tetragonal InAuZr$_{2}$ in I4/mmm, 197Au Mössbauer parameters by r²SCAN => Au Mössbauer ΔE$_{Q}$ -1.79 mm/s, Au-site V$_{zz}$ -16.9 ×10²¹ V/m², asymmetry parameter η of the Au EFG tensor 0.00
orthorhombic IrNiMg$_{4}$La$_{2}$ in Amm2, 193Ir Mössbauer parameters by r²SCAN => Ir Mössbauer ΔE$_{Q}$ 4.98 mm/s, Ir-site V$_{zz}$ 28.2 ×10²¹ V/m², asymmetry parameter η of the Ir EFG tensor 0.97
orthorhombic Ir$_{2}$Eu$_{2}$GeC in Immm, 193Ir Mössbauer parameters by r²SCAN => Ir Mössbauer ΔE$_{Q}$ -7.43 mm/s, Ir-site V$_{zz}$ -45.2 ×10²¹ V/m², asymmetry parameter η of the Ir EFG tensor 0.64
tetragonal IrCa$_{4}$ in I4$_{1}$/amd, 193Ir Mössbauer parameters by r²SCAN => Ir Mössbauer ΔE$_{Q}$ -1.70 mm/s, Ir-site V$_{zz}$ -11.0 ×10²¹ V/m², asymmetry parameter η of the Ir EFG tensor 0.00
LaIr in P63/mmc, 193Ir Mössbauer spectrum by r²SCAN => Ir Mössbauer ΔE$_{Q}$ -6.85 mm/s, Ir-site V$_{zz}$ -44.4 ×10²¹ V/m², asymmetry parameter η of the Ir EFG tensor 0.00
tetragonal Ga$_{2}$AuLa$_{5}$ in I4/mcm, 197Au Mössbauer parameters by r²SCAN => Au Mössbauer ΔE$_{Q}$ -0.87 mm/s, Au-site V$_{zz}$ -8.23 ×10²¹ V/m², asymmetry parameter η of the Au EFG tensor 0.00
La2Ir3AuSn4 in P-4m2, 197Au Mössbauer spectrum by r²SCAN => Au Mössbauer ΔE$_{Q}$ 0.68 mm/s, Au-site V$_{zz}$ 6.43 ×10²¹ V/m², asymmetry parameter η of the Au EFG tensor 0.00
La2Mg4CuAu in Amm2, 197Au Mössbauer spectrum by r²SCAN => Au Mössbauer ΔE$_{Q}$ 3.42 mm/s, Au-site V$_{zz}$ 32.3 ×10²¹ V/m², asymmetry parameter η of the Au EFG tensor 0.02
hexagonal Al$_{2}$Au$_{3}$Pd$_{3}$ in P$\bar{6}$2m, 197Au Mössbauer parameters by r²SCAN => Au Mössbauer ΔE$_{Q}$ -0.92 mm/s, Au-site V$_{zz}$ -8.52 ×10²¹ V/m², asymmetry parameter η of the Au EFG tensor 0.36
orthorhombic ZnAuIrMg in Pmmm, 197Au Mössbauer parameters by r²SCAN => Au Mössbauer ΔE$_{Q}$ 3.64 mm/s, Au-site V$_{zz}$ 34.3 ×10²¹ V/m², asymmetry parameter η of the Au EFG tensor 0.07
AuGeSb in C2, 197Au Mössbauer spectrum by r²SCAN+rVV10 => Au Mössbauer ΔE$_{Q}$ 4.18 mm/s, Au-site V$_{zz}$ 39.4 ×10²¹ V/m², asymmetry parameter η of the Au EFG tensor 0.08
monoclinic Ir$_{2}$Th$_{3}$Ge$_{4}$ in C2/m, 193Ir Mössbauer parameters by r²SCAN => Ir Mössbauer ΔE$_{Q}$ 5.25 mm/s, Ir-site V$_{zz}$ 33.4 ×10²¹ V/m², asymmetry parameter η of the Ir EFG tensor 0.34
monoclinic BiIrSb in P2$_{1}$/c, 193Ir Mössbauer parameters by r²SCAN => Ir Mössbauer ΔE$_{Q}$ 2.65 mm/s, Ir-site V$_{zz}$ 16.4 ×10²¹ V/m², asymmetry parameter η of the Ir EFG tensor 0.56
orthorhombic AuYAs$_{2}$ in Cmce, 197Au Mössbauer parameters by r²SCAN => Au Mössbauer ΔE$_{Q}$ 0.86 mm/s, Au-site V$_{zz}$ 7.85 ×10²¹ V/m², asymmetry parameter η of the Au EFG tensor 0.45
BaYAuTe3 in C2/m, 197Au Mössbauer spectrum by r²SCAN+rVV10 => Au Mössbauer ΔE$_{Q}$ 1.00 mm/s, Au-site V$_{zz}$ 8.87 ×10²¹ V/m², asymmetry parameter η of the Au EFG tensor 0.60
trigonal IrCdBiO$_{6}$ in P$\bar{3}$1c, 193Ir Mössbauer parameters by r²SCAN => Ir Mössbauer ΔE$_{Q}$ 0.69 mm/s, Ir-site V$_{zz}$ 4.47 ×10²¹ V/m², asymmetry parameter η of the Ir EFG tensor 0.00
Au6Zn8Ga in R-3, 197Au Mössbauer spectrum by r²SCAN => Au Mössbauer ΔE$_{Q}$ -0.79 mm/s, Au-site V$_{zz}$ -7.35 ×10²¹ V/m², asymmetry parameter η of the Au EFG tensor 0.30
Y6Ir2O in P21/c, 193Ir Mössbauer spectrum by r²SCAN => Ir Mössbauer ΔE$_{Q}$ 3.75 mm/s, Ir-site V$_{zz}$ 24.0 ×10²¹ V/m², asymmetry parameter η of the Ir EFG tensor 0.27
orthorhombic AuSc$_{2}$ in Pnma, 197Au Mössbauer parameters by r²SCAN => Au Mössbauer ΔE$_{Q}$ 2.71 mm/s, Au-site V$_{zz}$ 23.8 ×10²¹ V/m², asymmetry parameter η of the Au EFG tensor 0.66
tetragonal Ir$_{2}$Ti$_{2}$Mg in P4/mbm, 193Ir Mössbauer parameters by r²SCAN => Ir Mössbauer ΔE$_{Q}$ 1.20 mm/s, Ir-site V$_{zz}$ 6.80 ×10²¹ V/m², asymmetry parameter η of the Ir EFG tensor 0.95
Y3Au2Cd3 in P-62m, 197Au Mössbauer spectrum by r²SCAN => Au Mössbauer ΔE$_{Q}$ 1.70 mm/s, Au-site V$_{zz}$ 16.0 ×10²¹ V/m², asymmetry parameter η of the Au EFG tensor 0.00
orthorhombic AuZr$_{3}$P in Cmcm, 197Au Mössbauer parameters by r²SCAN => Au Mössbauer ΔE$_{Q}$ -2.72 mm/s, Au-site V$_{zz}$ -25.0 ×10²¹ V/m², asymmetry parameter η of the Au EFG tensor 0.40
cubic Sn$_{12}$Au$_{4}$Sr in Im$\bar{3}$, 197Au Mössbauer parameters by r²SCAN => Au Mössbauer ΔE$_{Q}$ 0.84 mm/s, Au-site V$_{zz}$ 7.93 ×10²¹ V/m², asymmetry parameter η of the Au EFG tensor 0.00
tetragonal IrNi$_{3}$Sc$_{2}$Si$_{4}$ in P$\bar{4}$m2, 193Ir Mössbauer parameters by r²SCAN => Ir Mössbauer ΔE$_{Q}$ -0.83 mm/s, Ir-site V$_{zz}$ -5.36 ×10²¹ V/m², asymmetry parameter η of the Ir EFG tensor 0.00